Crystal & Symmetry & Method & Result & expt. \\
\hline
C14H20CuN10O8 & P-1 & r2SCAN+rVV10 shifted to the HSE06 gap & refractive index at 589 nm (at 30° from a) 1.52; refractive index at 589 nm (at 30° from c) 1.73; refractive index at 589 nm (at 37° from b) 1.76 & - \\
C22H23ClN2O3 & P1 & r2SCAN+rVV10 shifted to the HSE06 gap & refractive index at 589 nm (at 41° from c) 1.66; refractive index at 589 nm (at 42° from b) 1.77; refractive index at 589 nm (at 33° from a) 1.80 & - \\
Ba3SeO6 & R-3 & r2SCAN shifted to the HSE06 gap & refractive index at 589 nm (across c) 1.96; refractive index at 589 nm (along c) 1.95 & - \\
CuEr3GeS7 & P6_3 & r2SCAN shifted to the HSE06 gap & refractive index at 589 nm (across c) 2.77; refractive index at 589 nm (along c) 2.72 & - \\
ZnLiFrPo2 & I-4m2 & r2SCAN shifted to the HSE06 gap with spin–orbit coupling & refractive index at 589 nm (across c) 3.12; refractive index at 589 nm (along c) 2.82 & - \\
SnSrS2 & Pmc2_1 & r2SCAN+rVV10 shifted to the HSE06 gap & refractive index at 589 nm (along a) 3.97; refractive index at 589 nm (along b) 3.14; refractive index at 589 nm (along c) 3.10 & - \\
SrLi4P2 & R-3m & r2SCAN shifted to the HSE06 gap & refractive index at 589 nm (across c) 2.85; refractive index at 589 nm (along c) 3.12 & - \\
MnSr6N5 & P6_3/mcm & r2SCAN shifted to the HSE06 gap & refractive index at 589 nm (across c) 2.67; refractive index at 589 nm (along c) 3.19 & - \\
Fe2Zn3O7 & Cmc2_1 & r2SCAN+U shifted to the HSE06 gap & refractive index at 589 nm (along a) 3.91; refractive index at 589 nm (along b) 3.51; refractive index at 589 nm (along c) 4.22 & - \\
Al2Si2O7 & C2/c & r2SCAN shifted to the HSE06 gap & refractive index at 589 nm (at 50° from a) 1.62; refractive index at 589 nm (at 28° from c) 1.63; refractive index at 589 nm (along b) 1.63 & Al2Si2O7 (high-pressure phase): refractive index 1.757 (at 589 nm, mean index, synthesised above about 100 kbar, possible OH content) \\
Bi2YS4Cl & C2/m & r2SCAN shifted to the HSE06 gap with spin–orbit coupling & refractive index at 589 nm (at 8° from a) 3.16; refractive index at 589 nm (nearly perpendicular to the ab plane) 3.42; refractive index at 589 nm (along b) 3.44 & - \\
RbH2I & Pmmn & r2SCAN+rVV10 shifted to the HSE06 gap & refractive index at 589 nm (along a) 1.69; refractive index at 589 nm (along b) 1.75; refractive index at 589 nm (along c) 1.71 & - \\
FeHo7I12 & R-3 & r2SCAN+rVV10 shifted to the HSE06 gap & refractive index at 589 nm (across c) 2.76; refractive index at 589 nm (along c) 2.72 & - \\
ThPbLi2Se4 & P2/m & r2SCAN+rVV10 shifted to the HSE06 gap & refractive index at 589 nm (nearly perpendicular to the bc plane) 2.90; refractive index at 589 nm (along b) 3.05; refractive index at 589 nm (at 6° from c) 3.11 & - \\
Ba5Sb4 & Cmce & r2SCAN+rVV10 shifted to the HSE06 gap & refractive index at 589 nm (along a) 4.17; refractive index at 589 nm (along b) 4.03; refractive index at 589 nm (along c) 4.58 & - \\
NpSc2Cs3Se6 & C2/m & r2SCAN+rVV10 shifted to the HSE06 gap & refractive index at 589 nm (perpendicular to the ab plane) 2.44; refractive index at 589 nm (at 8° from a) 2.80; refractive index at 589 nm (at 8° from b) 2.97 & - \\